Simulation summary

Q: What does hybrid DFT (HSE06) give for rhombohedral Al2PSb (R3m) (uniaxially strained by +2.25% along [0001])?
A: The lowest optical phonon at the zone centre (negative if imaginary) is 49.18 cm⁻¹.

Q: What does PET-OMAD-S (machine-learned potential) give for Cr3Ge (Pm-3n)?
A: The lowest optical phonon at the zone centre (negative if imaginary) is 156.5 cm⁻¹.

Task: estimate the hybrid DFT (HSE06) result for tetragonal ZrZnBi (I4/mmm).
Answer: lowest optical phonon at the zone centre (negative if imaginary) 61.14 cm⁻¹

Task: estimate the PET-OMat-S (machine-learned potential) result for tetragonal NaK2AgO2 (I4/mmm).
Answer: lowest optical phonon at the zone centre (negative if imaginary) -40.09 cm⁻¹

Q: What does hybrid DFT (HSE06) give for SrCO3 (R3m) (-1% uniaxial strain along [1-100])?
A: The lowest optical phonon at the zone centre (negative if imaginary) is 91.44 cm⁻¹.

Q: What does DFT (r2SCAN) give for orthorhombic Ba2La2AsP (Imma)?
A: The lowest optical phonon at the zone centre (negative if imaginary) is -56.19 cm⁻¹.

Q: What does hybrid DFT (HSE06) give for tetragonal Hf2CrIn (P4/mmm) (uniaxially strained by +1.6% along [100])?
A: The lowest optical phonon at the zone centre (negative if imaginary) is 77.40 cm⁻¹.

Task: estimate the hybrid DFT (HSE06) result for cubic Pt3Cd (Pm-3m) (using the Pt3Ag cell parameters) (remark: doubtful: differences from other cells or methods may come from unequal k-meshes, smearings or other settings).
Answer: lowest optical phonon at the zone centre (negative if imaginary) 122.4 cm⁻¹

Q: What does hybrid DFT (HSE06) give for trigonal Al3BAs3Sb (P3m1) (using the Al3BP3Sb cell parameters)?
A: The lowest optical phonon at the zone centre (negative if imaginary) is 29.26 cm⁻¹.

Q: What does MACE-MPA-0 (machine-learned potential) give for orthorhombic Ni2PtAl3 (Cmmm)?
A: The lowest optical phonon at the zone centre (negative if imaginary) is 95.24 cm⁻¹.

Task: estimate the GFN1-xTB (tight binding) result for orthorhombic BN (Fmm2) ([001], [100] shear strain component = +4.5%).
Answer: lowest optical phonon at the zone centre (negative if imaginary) 634.9 cm⁻¹

Q: What does DFT-PBEsol give for NbRuGe (P-6m2)?
A: The lowest optical phonon at the zone centre (negative if imaginary) is 116.4 cm⁻¹.

Q: What does DFT (r2SCAN) give for tetragonal In5GaS8 (I-4)?
A: The lowest optical phonon at the zone centre (negative if imaginary) is 25.35 cm⁻¹.

Q: What does DFT-PBEsol give for tetragonal Rb2KZrOF5 (I4mm)?
A: The lowest optical phonon at the zone centre (negative if imaginary) is -72.56 cm⁻¹, the mean electronic relative permittivity is 2.272, the long-wavelength refractive index (mean over directions) is 1.507 and the birefringence (extraordinary less ordinary index) is 0.050.

Q: What does MACE-MPA-0 (machine-learned potential) give for tetragonal FeRh2In (P4/mmm) (uniaxially strained by -4.5% along [100])?
A: The lowest optical phonon at the zone centre (negative if imaginary) is 103.8 cm⁻¹.

Q: What does DFT-PBEsol give for orthorhombic tridymite (SiO2) (C2221)?
A: The lowest optical phonon at the zone centre (negative if imaginary) is 40.92 cm⁻¹.

Q: What does DFT-PBEsol give for orthorhombic RhIn2 (Cmc21)?
A: The lowest optical phonon at the zone centre (negative if imaginary) is 27.32 cm⁻¹.

Q: What does GFN1-xTB (tight binding) give for rocksalt PbSe (Fm-3m) (-2.4% (110) biaxial strain)?
A: The lowest optical phonon at the zone centre (negative if imaginary) is -72.87 cm⁻¹.

Task: estimate the DFT (r2SCAN) result for tetragonal ZnGa2SiAs4 (I-42m) (-2% (100) biaxial strain).
Answer: lowest optical phonon at the zone centre (negative if imaginary) 79.43 cm⁻¹

Q: What does DFT-PBEsol give for PtPdIn (C2/m)?
A: The lowest optical phonon at the zone centre (negative if imaginary) is 74.09 cm⁻¹, the electron-phonon coupling constant λ is 0.177 and the electrons' mean free path at 300 K is 18.19 nm.

Q: What does PET-OMat-S (machine-learned potential) give for tetragonal CdInAlSe4 (I-4)?
A: The lowest optical phonon at the zone centre (negative if imaginary) is 60.41 cm⁻¹, the mean lattice thermal conductivity at 300 K is 4.498 W/(m K), the lattice thermal conductivity across the c axis at 300 K is 4.132 W/(m K), the lattice thermal conductivity along the c axis at 300 K is 5.230 W/(m K) and the mean lattice thermal conductivity at 300 K with a single isotope of each element is 4.574 W/(m K).

Task: estimate the SevenNet-0 (machine-learned potential) result for tetragonal LaRu2AsP (I4mm).
Answer: lowest optical phonon at the zone centre (negative if imaginary) 46.38 cm⁻¹

Q: What does PET-OMAD-S (machine-learned potential) give for TiMo2AlC2 MAX phase?
A: The lowest optical phonon at the zone centre (negative if imaginary) is 67.28 cm⁻¹.

Q: What does DFT-PBEsol give for rhombohedral TlSbF6 (R-3m) ([1-100], [11-20] shear strain component = +1.5%)?
A: The lowest optical phonon at the zone centre (negative if imaginary) is 19.97 cm⁻¹, the mean electronic relative permittivity is 2.452 and the long-wavelength refractive index (mean over directions) is 1.566.

Task: estimate the DFT-PBEsol result for tetragonal Zr2RuHg (P4/mmm).
Answer: lowest optical phonon at the zone centre (negative if imaginary) 80.38 cm⁻¹

Q: What does DFT (r2SCAN) give for tetragonal Ta2MoCo (P4/mmm)?
A: The lowest optical phonon at the zone centre (negative if imaginary) is 88.27 cm⁻¹.

Task: estimate the HSE06+D3(BJ) result for monoclinic LiHgBr3 (C2/m) (-0.5% (001) biaxial strain).
Answer: lowest optical phonon at the zone centre (negative if imaginary) 15.84 cm⁻¹

Task: estimate the PET-OMat-S (machine-learned potential) result for Sr2AuSb (P4/mmm).
Answer: lowest optical phonon at the zone centre (negative if imaginary) 12.58 cm⁻¹

Q: What does DFT (r2SCAN) give for cubic TiV2Ru (F-43m) (at 9 GPa)?
A: The lowest optical phonon at the zone centre (negative if imaginary) is 235.8 cm⁻¹.

Task: estimate the DFT-PBEsol result for tetragonal HgInGaTe4 (I-4).
Answer: lowest optical phonon at the zone centre (negative if imaginary) 40.01 cm⁻¹

Task: estimate the MEAM (force field) result for VPd2 (Immm) (-2.4% uniaxial strain along [001]).
Answer: lowest optical phonon at the zone centre (negative if imaginary) 133.2 cm⁻¹

Q: What does hybrid DFT (HSE06) give for monoclinic Al4N3P (Pm)?
A: The lowest optical phonon at the zone centre (negative if imaginary) is 166.3 cm⁻¹.